C5Si3TaTi [Cm] | r2SCAN | calculated Eg 0.00 eV